[r2SCAN] a-HfO2/Zr3W interface (remark: a learned potential made the glass): Φ_m of the separated electrode = 3.389 eV, work of separation W_sep without relaxation = 3.608 J/m^2
[r²SCAN+rVV10 with HSE06 band edges] Pca21 ZrO2(100) on P41212 SiO2(001): E_v(ZrO2) - E_v(SiO2) = 1.64 eV, E_c(ZrO2) - E_c(SiO2) = -0.41 eV
[r²SCAN+rVV10] bcc V(111) on top of hexagonal TaSi2(0001): ideal work of separation (W_sep) = 4.88 J/m^2, shortest nearest-neighbor distance across the interface = 2.36 Å, contact potential difference = -0.65 eV
[r²SCAN+rVV10 with HSE06 band edges] tetragonal CdGeAs2(110) on tetragonal CdSnP2(110) (remark: not checked against measurements): E_v(CdGeAs2) - E_v(CdSnP2) = 0.41 eV, E_c(CdGeAs2) - E_c(CdSnP2) = -0.33 eV
[r²SCAN with HSE06 band edges] Na/GaSb(110) (remark: this method failed a lab check: a barrier's change between two contacts on one III–V crystal; this method failed a lab check: a barrier's change between two nitrides or other such compounds on Si or Ge): Schottky barrier Φ_n = 0.17 eV, Schottky barrier Φ_p = 0.37 eV
[r²SCAN+rVV10] orthorhombic ZrPtGe(100) on top of tetragonal BaTiO3(100): shortest nearest-neighbor distance across the interface = 2.15 Å, interface dipole Δ = -0.78 eV
[HSE06 with spin–orbit coupling] Ge0.25Si0.75/Si heterostructure, (001) orientation, at the in-plane lattice constant of Ge: E_c(Si) - E_c(Ge0.25Si0.75) = -0.196 eV, E_v(Ge0.25Si0.75) - E_v(Si) = 0.127 eV, calculated bandgap of Ge0.25Si0.75 = 0.537 eV, calculated bandgap of Si = 0.469 eV; vs expt.: the interface of Si with Si0.75Ge0.25: conduction band offset = 20 meV (Si0.75Ge0.25's edge is the higher, film, SiGe compressively strained on unstrained Si, type II, heavily doped, uncertainty at least 60 meV, X-ray photoelectron spectroscopy), valence band offset = 180 meV (Si0.75Ge0.25's edge is the higher, film, strained, on unstrained Si (y = 0), error 60 meV, in situ x-ray photoemission)
[r²SCAN+rVV10] cubic Pd3Sn(110) on top of cubic NiAl(110): ideal work of separation (W_sep) = 3.40 J/m^2, shortest nearest-neighbor distance across the interface = 2.45 Å, contact potential difference = -0.55 eV